Computed values

r²SCAN run on Os2B3 in P63/mmc finished: volume = 9.6 Å³/atom